When GaSn in No. 186 is calculated with PBEsol, the ρ_calc is 5.652 g/cm3, the ⟨dNN⟩ is 2.608 Å, the lattice parameter along the a axis is 4.030 Å, the unit cell dimension c is 7.874 Å and the mean bond length between the Ga site and its 4 nearest neighbours is 2.661 Å.
When Al₃YN₄ in No. 221 is calculated with HSE06, the calculated min. direct gap is 2.802 eV.
When a sheet of VSSe (+1% biaxial strain in its plane) is calculated with PBEsol, the magnetic moment per atom is 0.11 Bohr magnetons per atom.
We ran LDA on α-beryllium chloride in No. 72 and found that its calculated min. direct gap is 6.027 eV.
When CoFe (ordered CsCl type, Pm-3m) is measured, the ordered moment is 3.05 μB (for Fe, approximate). When CoFe in R-3m is calculated with PBE, the electronic DOS in a window of about ±0.2 eV centered on the Fermi energy is 1.388 states/eV per atom, the avg. Fermi velocity vF is 2.724 10⁵ m/s, the DOS spin polarization near EF is -9.43 % and the largest on-site spin moment is 2.176 μ_B.
When PtMoTi₂Si₄ in No. 6 (+3% equibiaxial strain in (001)) is calculated with r²SCAN, the lattice parameter along the a axis is 4.967 Å, the unit-cell edge length b is 3.851 Å, the unit cell dimension c is 6.236 Å, the ρ_calc is 7.005 g/cm3, the ⟨dNN⟩ is 2.447 Å and the shortest center-to-vertex distance in the Mo coordination polyhedron is 2.537 Å.
When SnInAg₆ in No. 123 (+2% axial strain along [001] at fixed cross-section) is calculated with LDA, the electronic DOS in a window of about ±0.2 eV centered on the Fermi energy is 0.308 states/eV per atom.
We ran PBEsol on GeHfO₃ in No. 221 (external pressure of 3 GPa) (remark: without LO-TO splitting) and found that its highest-frequency Γ mode without LO–TO splitting is 672 1/cm.